DFT results

U-W compound U2W (I4/mmm), neutral uranium-on-tungsten antisite defect, 27-atom cell by r²SCAN => near-Fermi-level density of states (DOS, window half-width ≈ 0.4 eV) 1.946 states/eV per atom